| Crystal | Case | Theory | Ir-O distance (bond that the reaction breaks) [Å] | Ir-O Mayer bond order (bond that the reaction breaks) | Al-Cl distance (bond that the reaction breaks) [Å] | Al-Cl Mayer bond order (bond that the reaction breaks) | Ir-Cl distance (bond that the reaction forms) [Å] | Ir-Cl Mayer bond order (bond that the reaction forms) |
|---|---|---|---|---|---|---|---|---|
| intermediate of the gas-phase ligand exchange Ir(acac)(cod) + AlCl3 → Ir(cod)Cl + Al(acac)Cl2 | singlet, with both the old and the new bonds; acac: acetylacetonate, cod: 1,5-cyclooctadiene | ωB97X-D3(BJ) | 2.17 | 0.17 | 2.43 | 0.54 | 2.36 | 0.55 |